Calculated properties

tetragonal ZrSiO₄ (zirconium orthosilicate) [#141], lanthanum incorporated on the zirconium sublattice complexed with fluorine incorporated on the oxygen sublattice, charge -1, spin 1/2, about Cs symmetry, nucleus: Zr with 7 O at 2.14 to 2.35 Å and 1 F at 2.38 Å, with the most spin | HSE06 hybrid DFT (remark: hardly checked against measurements for such a metal; this charge is never the stable one; much of the isotropic part may be the PAW potential's error; the isotropic part is numerically unsure by about 3 MHz; the orbital term is left out, and may be large; the isotropic part lacks core polarization) | isotropic ⁹¹Zr hyperfine coupling a 174 MHz
HfZrO₄ (hafnium zirconate) [#7], yttrium incorporated on the hafnium sublattice complexed with tungsten incorporated on the hafnium sublattice, polar orthorhombic phase, Hf and Zr in alternate (001) planes, charge 0, spin 1/2, about C1 symmetry, nucleus: Zr with 7 O at 2.02 to 2.27 Å, 3.41 Å from the atom with the most spin | DD-PBE0 on HSE06 geometries (remark: hardly checked against measurements for such a metal; the isotropic part is numerically unsure by about 3 MHz; the isotropic part lacks core polarization) | isotropic ⁹¹Zr hyperfine coupling a -6.46 MHz
monoclinic zirconium oxide, hafnium incorporated on the zirconium sublattice complexed with carbon incorporated on the oxygen sublattice, charge -1, spin 1/2, on the O site with 4 Zr at a mean 2.21 Å, about C1 symmetry, nucleus: Zr with 6 O at 2.06 to 2.33 Å and 1 C at 2.19 Å, 2.19 Å from the atom with the most spin | PBEsol on HSE06 geometries (remark: this charge is never the stable one; the isotropic part is numerically unsure by about 3 MHz; the isotropic part lacks core polarization) | isotropic ⁹¹Zr hyperfine coupling a -30.1 MHz
ferroelectric orthorhombic hafnium dioxide, zirconium incorporated on the hafnium sublattice complexed with carbon incorporated on the oxygen sublattice, charge +1, spin 1/2, on the O site with 4 Hf at a mean 2.18 Å, about C1 symmetry, nucleus: Zr with 7 O at 1.97 to 2.80 Å and 1 C at 2.25 Å, part of the defect, 2.25 Å from the atom with the most spin | PBEsol on HSE06 geometries (remark: the isotropic part is numerically unsure by about 3 MHz; the electron may be partly the host's own; the isotropic part lacks core polarization) | isotropic ⁹¹Zr hyperfine coupling a 6.67 MHz
wurtzite AlN [P63mc], Si on Al's site next to Zr on Al's site, charge +1, spin 1/2, about C1 symmetry, nucleus: Zr with 5 N at 2.03 to 2.73 Å, part of the defect and with the most spin | PBEsol on HSE06 geometries (remark: hardly checked against measurements for such a metal; much of the isotropic part may be the PAW potential's error; the isotropic part is numerically unsure by about 3 MHz; the orbital term is left out, and may be large; the isotropic part lacks core polarization) | isotropic ⁹¹Zr hyperfine coupling a 54.5 MHz
corundum (aluminium oxide), zirconium incorporated on the aluminum sublattice complexed with lanthanum incorporated on the aluminum sublattice, charge 0, spin 1/2, about C3 symmetry, nucleus: Zr with 6 O at 2.08 to 2.13 Å, part of the defect and with the most spin | HSE06 hybrid DFT (remark: hardly checked against measurements for such a metal; much of the isotropic part may be the PAW potential's error; the isotropic part is numerically unsure by about 3 MHz; the orbital term is left out, and may be large; the isotropic part lacks core polarization) | isotropic ⁹¹Zr hyperfine coupling a 73.9 MHz